{"compound": "Cu3GeO4", "space_group": "Cm", "method": "rVV10", "formation energy [eV/atom]": -0.7}